First-principles data

## Ta2Be3Al in P6_3/mmc, no. 194
r2SCAN results
B_0: 174 GPa

## AlSiCN in Pmn2_1, no. 31
r2SCAN results
B_0: 218 GPa

## IrPS in P2_13, no. 198
r2SCAN results
B_0: 204 GPa

## V6IrAs in Pm-3, no. 200
r2SCAN results
B_0: 225 GPa

## Ba2WO5 in Pnma, no. 62
r²SCAN+rVV10 results
B_0: 98 GPa

## DyRu2B in Pnma
r2SCAN results
B_0: 172 GPa

## Zr6Co2N in C2/m, no. 12
r2SCAN results
B_0: 123 GPa

## SrAuGa in Pnma
r²SCAN+rVV10 results
B_0: 62 GPa

## Ho3AlC3 in Pmma
r²SCAN+D4 results
B_0: 94 GPa

## beta-Zn3(PO4)2
r2SCAN results
B_0: 89 GPa

## UMoO5 in Pcca
r²SCAN+U results
B_0: 164 GPa

## BaSrZrNbO6 in F-43m, no. 216
r2SCAN results
B_0: 175 GPa

## zircon-type LuCrO4
r²SCAN+U results
B_0: 149 GPa

## MgZr2In5 in P4/mmm
r2SCAN results
B_0: 81 GPa

## AlZr31N32 in Pm-3m, no. 221
r2SCAN results
B_0: 263 GPa

## YNbSi in P4/nmm, no. 129
r²SCAN+rVV10 results
B_0: 109 GPa